First-principles data

FeNb4Si (I422) | r²SCAN | field gradient Vzz (Si): 1.02 ×10²¹ V/m² | field gradient's asymmetry (Si): 0.00
AgNpBr5 (C2/c) | r2SCAN+U | field gradient Vzz (Ag): -5.55 ×10²¹ V/m² | field gradient's asymmetry (Ag): 0.23
La2Ni4AlP3 (P-4m2) | r²SCAN | field gradient Vzz (La): -7.57 ×10²¹ V/m² | field gradient's asymmetry (La): 0.61 | quadrupole coupling size (La): 37.7 MHz | highest NQR line (La): 7.76 MHz | field gradient Vzz (Al): -3.41 ×10²¹ V/m² | field gradient's asymmetry (Al): 0.00
ZnCu2Ba3 (P4/mmm) | r²SCAN | field gradient Vzz (Cu): -0.46 ×10²¹ V/m² | field gradient's asymmetry (Cu): 0.00 | quadrupole coupling size (Cu): 2.44 MHz | highest NQR line (Cu): 1.22 MHz | field gradient Vzz (Zn): 0.10 ×10²¹ V/m² | field gradient's asymmetry (Zn): 0.00
PaCs2At6 (Fm-3m) | r2SCAN+rVV10 | field gradient Vzz (Cs): 0.00 ×10²¹ V/m² | field gradient Vzz (At): 16.1 ×10²¹ V/m² | field gradient's asymmetry (At): 0.00
BiHf7 (I4/mmm) | r²SCAN | field gradient Vzz (Bi): 6.02 ×10²¹ V/m² | field gradient's asymmetry (Bi): 0.00 | quadrupole coupling size (Bi): 61.4 MHz | highest NQR line (Bi): 10.2 MHz
RuTiZr (Cmcm) | r²SCAN | field gradient Vzz (Zr): -3.38 ×10²¹ V/m² | field gradient's asymmetry (Zr): 0.88 | quadrupole coupling size (Zr): 14.4 MHz | highest NQR line (Zr): 3.88 MHz | field gradient Vzz (Ti): 2.58 ×10²¹ V/m² | field gradient's asymmetry (Ti): 0.35
Zn2Pt2Ti3 (Cmmm) | r²SCAN | field gradient Vzz (Zn): 6.30 ×10²¹ V/m² | field gradient's asymmetry (Zn): 0.18 | quadrupole coupling size (Zn): 18.6 MHz | highest NQR line (Zn): 5.54 MHz
Pu3Cs2S6 (C2/m) | r2SCAN+rVV10 | field gradient Vzz (Cs): -12.5 ×10²¹ V/m² | field gradient's asymmetry (Cs): 0.02 | quadrupole coupling size (Cs): 1.04 MHz | highest NQR line (Cs): 0.223 MHz
CuYSbO (P4/nmm) | r²SCAN | field gradient Vzz (Y): 6.33 ×10²¹ V/m² | field gradient's asymmetry (Y): 0.00 | field gradient Vzz (Cu): 0.51 ×10²¹ V/m² | field gradient's asymmetry (Cu): 0.00 | quadrupole coupling size (Cu): 2.70 MHz | highest NQR line (Cu): 1.35 MHz
C6H3CsN2O6 (P-1) | r2SCAN+rVV10 | field gradient Vzz (Cs): 8.37 ×10²¹ V/m² | field gradient's asymmetry (Cs): 0.94 | quadrupole coupling size (Cs): 0.694 MHz | highest NQR line (Cs): 0.135 MHz
Sn2NiSr (Cmcm) | r²SCAN | field gradient Vzz (Sr): 2.16 ×10²¹ V/m² | field gradient's asymmetry (Sr): 0.48 | quadrupole coupling size (Sr): 15.9 MHz | highest NQR line (Sr): 2.60 MHz | field gradient Vzz (Ni): -2.08 ×10²¹ V/m² | field gradient's asymmetry (Ni): 0.71
PdRh2S4 (Fd-3m) | r²SCAN | field gradient Vzz (Pd): 0.00 ×10²¹ V/m² | field gradient Vzz (Rh): -4.25 ×10²¹ V/m² | field gradient's asymmetry (Rh): 0.00 | field gradient Vzz (S): 1.70 ×10²¹ V/m² | field gradient's asymmetry (S): 0.00 | quadrupole coupling size (S): 2.86 MHz
SnCuAgTe3 (P21/m) | r2SCAN+rVV10 | field gradient Vzz (Ag): 1.54 ×10²¹ V/m² | field gradient's asymmetry (Ag): 0.89 | field gradient Vzz (Cu): 3.86 ×10²¹ V/m² | field gradient's asymmetry (Cu): 0.17 | quadrupole coupling size (Cu): 20.5 MHz | highest NQR line (Cu): 10.3 MHz
CoFeZr (Imma) | r²SCAN | field gradient Vzz (Co): -3.44 ×10²¹ V/m² | field gradient's asymmetry (Co): 0.15 | quadrupole coupling size (Co): 34.9 MHz | highest NQR line (Co): 7.47 MHz
IrTi3Se8 (R-3m) | r2SCAN+rVV10 | field gradient Vzz (Ti): -3.15 ×10²¹ V/m² | field gradient's asymmetry (Ti): 0.65 | quadrupole coupling size (Ti): 18.8 MHz | highest NQR line (Ti): 3.85 MHz
ThCeN2Te (I4mm) | r²SCAN | field gradient Vzz (Ce): 17.3 ×10²¹ V/m² | field gradient's asymmetry (Ce): 0.00 | field gradient Vzz (Th): 29.3 ×10²¹ V/m² | field gradient's asymmetry (Th): 0.00 | quadrupole coupling size (Th): 2207 MHz | highest NQR line (Th): 662 MHz
ZrAsO4F (C2/m) | r²SCAN | field gradient Vzz (Zr): 7.58 ×10²¹ V/m² | field gradient's asymmetry (Zr): 0.69 | quadrupole coupling size (Zr): 32.3 MHz | highest NQR line (Zr): 8.98 MHz | field gradient Vzz (As): 6.67 ×10²¹ V/m² | field gradient's asymmetry (As): 0.93
Pd5Sc4Ca (P4/mmm) | r²SCAN | field gradient Vzz (Ca): -2.59 ×10²¹ V/m² | field gradient's asymmetry (Ca): 0.00 | quadrupole coupling size (Ca): 2.55 MHz | highest NQR line (Ca): 0.547 MHz
InAgBaP2 (C2/m) | r2SCAN+rVV10 | field gradient Vzz (Ba): -10.9 ×10²¹ V/m² | field gradient's asymmetry (Ba): 0.03 | quadrupole coupling size (Ba): 62.4 MHz | highest NQR line (Ba): 31.2 MHz | field gradient Vzz (Ag): 7.38 ×10²¹ V/m² | field gradient's asymmetry (Ag): 0.19
AgPd6Zr (P4/mmm) | r²SCAN | field gradient Vzz (Zr): -3.19 ×10²¹ V/m² | field gradient's asymmetry (Zr): 0.00 | quadrupole coupling size (Zr): 13.6 MHz | highest NQR line (Zr): 4.07 MHz | field gradient Vzz (Ag): 1.31 ×10²¹ V/m² | field gradient's asymmetry (Ag): 0.00
YTlSeS (P63mc) | r2SCAN+rVV10 | field gradient Vzz (Tl): -7.92 ×10²¹ V/m² | field gradient's asymmetry (Tl): 0.00 | field gradient Vzz (Y): 1.41 ×10²¹ V/m² | field gradient's asymmetry (Y): 0.00 | field gradient Vzz (Se): 3.05 ×10²¹ V/m² | field gradient's asymmetry (Se): 0.00
La4O3N2 (C2/m) | r²SCAN | field gradient Vzz (N): -1.26 ×10²¹ V/m² | field gradient's asymmetry (N): 0.96 | quadrupole coupling size (N): 0.621 MHz | highest NQR line (N): 0.615 MHz
Ga4RhRu2Sc (R-3m) | r²SCAN | field gradient Vzz (Sc): -0.26 ×10²¹ V/m² | field gradient's asymmetry (Sc): 0.00 | quadrupole coupling size (Sc): 1.39 MHz | highest NQR line (Sc): 0.298 MHz | field gradient Vzz (Rh): 0.27 ×10²¹ V/m² | field gradient's asymmetry (Rh): 0.00